Simulation summary

| Formula | Case | Theory | Remark | Result |
|---|---|---|---|---|
| perovskite-type SrZrO₃ with 2 Ta on the Zr sublattice and 1 vacancy on the Sr sublattice per 8 formula units | lowest arrangement found, stress-free, space group P1 | r2SCAN+rVV10 | not checked against measurements | share of O in the valence band edge 0.97; share of Zr in the conduction band edge 0.50; share of Ta in the conduction band edge 0.36; share of O in the conduction band edge 0.07; share of Sr in the conduction band edge 0.07 |
| perovskite-type CaTiO₃ with 1 Zn on the Ti sublattice and 1 vacancy on the O sublattice per 8 formula units | lowest arrangement found, stress-free, space group P1 | r2SCAN+rVV10 | not checked against measurements | share of O in the valence band edge 0.72; share of Zn in the valence band edge 0.23; share of Ti in the conduction band edge 0.95 |
| periodic (001) heterostructure of alternating BaTiO₃ and CaTiO₃ perovskite layers | 1 and 1 cation planes in turn, stress-free, space group Pmm2 | r2SCAN+rVV10 | not checked against measurements | share of O in the valence band edge 0.99; share of Ti in the conduction band edge 0.96 |
| rutile TiO2 with 1 Nd for Ti and 1 Ta for Ti in 16 formula units | lowest arrangement found, stress-free, space group Cm | r2SCAN+rVV10 | not checked against measurements; the rutile cell is partly reconstructed; the rutile cell can't hold a distortion that may lower it; 4f levels left out | share of O in the valence band edge 0.97; share of Ti in the conduction band edge 0.87; share of O in the conduction band edge 0.07; share of Ta in the conduction band edge 0.06 |
| (001) MgO/ZnO superlattice in the rock-salt structure | 1 and 1 cation planes in turn, stress-free, space group P4/mmm | r2SCAN+rVV10 | not checked against measurements | share of O in the valence band edge 0.68; share of Zn in the valence band edge 0.32; share of Zn in the conduction band edge 0.60; share of O in the conduction band edge 0.35; share of Mg in the conduction band edge 0.05 |
| Sr₄Hf₃O₁₀ member of the Ruddlesden-Popper homologous series | (001) film at 0% biaxial strain, space group P21/c | r2SCAN+rVV10 | not checked against measurements; the Ruddlesden-Popper cell can't hold tilts that may lower it | share of O in the valence band edge 0.95; share of Hf in the conduction band edge 0.80; share of Sr in the conduction band edge 0.14; share of O in the conduction band edge 0.06 |
| perovskite-phase BaTiO₃ with La occupying 4 of the Ba sites and Ga occupying 4 of the Ti sites in 8 formula units | one quasi-random cell, stress-free, space group Cc | r2SCAN+rVV10 | not checked against measurements | share of O in the valence band edge 0.97; share of Ti in the conduction band edge 0.87; share of O in the conduction band edge 0.09 |
| anatase TiO₂ supercell of 16 formula units with 1 Pb substituting for Ti and 2 F for O | lowest arrangement found, stress-free, space group P-4m2 | r2SCAN+rVV10 | not checked against measurements | share of O in the valence band edge 0.61; share of Pb in the valence band edge 0.28; share of Ti in the valence band edge 0.10; share of Ti in the conduction band edge 0.98 |
| (Mg, Sb) co-doped anatase TiO₂ (1 Mg_Ti + 2 Sb_Ti in 16 f.u.) | lowest arrangement found, stress-free, space group C2 | r2SCAN+rVV10 | not checked against measurements | share of O in the valence band edge 0.97; share of Ti in the conduction band edge 0.97 |
| Ruddlesden-Popper Sr₅Ti₄O₁₃ in which La occupies 2 of the Sr sites and Sc occupies 2 of the Ti sites in each 2-formula-unit cell | lowest arrangement found, stress-free, space group P-1 | r2SCAN+rVV10 | not checked against measurements | share of O in the valence band edge 0.96; share of Ti in the conduction band edge 0.95 |
| perovskite SrZrO3 with 1 Mg for Zr and 1 W for Zr in 8 formula units | lowest arrangement found, stress-free, space group P-1 | r2SCAN+rVV10 | not checked against measurements | share of O in the valence band edge 0.93; share of Sr in the valence band edge 0.05; share of W in the conduction band edge 0.62; share of O in the conduction band edge 0.20; share of Zr in the conduction band edge 0.17 |